DFT results

## orthorhombic Y12Ni5Zn (Immm, #71)
r2SCAN results
stiffness coefficient c11: 87.4 GPa
stiffness coefficient c12: 38.4 GPa
stiffness coefficient c13: 45.1 GPa
stiffness coefficient c22: 95.7 GPa
stiffness coefficient c23: 34.0 GPa
stiffness coefficient c33: 97.9 GPa

## monoclinic C10H6N2S3 (P2_1, #4)
r²SCAN+rVV10 results
average Bader volume of C: 10.2 Å³
average Bader volume of H: 5.9 Å³
average Bader volume of N: 14.0 Å³
average Bader volume of S: 26.1 Å³

## Sc2OsRh (Fm-3m), 189Os Mössbauer spectrum
r2SCAN results
isomer shift δ at the Os site referred to the iridium-189 source: -0.96 mm/s
Os Mössbauer quadrupole coupling constant e²qQ: 0.00 mm/s

## C2H2F3KO4S (P21/c)
r²SCAN+rVV10 shifted to the HSE06 gap results
absorption threshold for vertical transitions at α = 1 μm⁻¹: 8.68 eV
calculated E_onset − Eg: 0.94 eV
absorption threshold for vertical transitions at α = 10 μm⁻¹: 9.63 eV
optical absorption coefficient for vertical transitions at a wavelength of 589 nm: 0.00 per μm
maximum theoretical PV efficiency for a 0.5-micrometer-thick absorber (direct absorption only): 0.0 %

## rhombohedral Na4Sc3VO8 (R-3m, #166)
r²SCAN+U shifted to the HSE06 gap results
refractive index at 589 nm (E ⊥ c): 1.93
refractive index nc at 589 nm: 1.80

## orthorhombic NaTl2F3 (Immm, #71)
r²SCAN+rVV10 shifted to the HSE06 gap results
n (E ∥ a, λ = 589 nm): 2.54
refractive index nb at 589 nm: 2.18
refractive index nc at 589 nm: 2.01

## rhombohedral Sc3Hf5N8 (R-3m, #166)
r2SCAN results
shear modulus μ: 187 GPa
Young modulus: 451 GPa
Poisson's ratio: 0.20
ρ: 10.3 g cm⁻³
inverse volume compressibility: 254 GPa
AU: 0.05

## β-Ca3Al2N4
GW (G0W0@r²SCAN) results
calculated Eg^dir: 4.42 eV
Z factor at the valence band edge: 0.77
quasiparticle renormalization factor Z at the CBM: 0.81